DFT results

[r2SCAN meta-GGA] cubic CeCr2Al20 (111) surface in Fd-3m, Ce termination above 3 Al: WF = 3.67 eV
[r2SCAN with HSE06 band edges] CdZn4Se5 in I-4m2, Cd on Zn's site, site 4e at 0 0 0.39, in the growth that favours it most: formation energy in the 0 charge state with the Fermi level at the valence band maximum = 0.09 eV
[r2SCAN with HSE06 band edges] monoclinic NaCaSiO3(OH) in P2_1, Si interstitial (Si_{i}): (4+/2+) defect level above the top of the valence band = 2.99 eV, (4+/2+) defect level below the bottom of the conduction band = 3.30 eV, (-/2-) defect level above the top of the valence band = 5.47 eV, (-/2-) defect level below the bottom of the conduction band = 0.82 eV
[r2SCAN+rVV10 with HSE06 band edges] monoclinic Ag2HgSnTe2S2 in C2, Al incorporated on the Sn sublattice (AlSn), optimal growth conditions for forming the defect: formation energy (EF = Eg/2) = 0.88 eV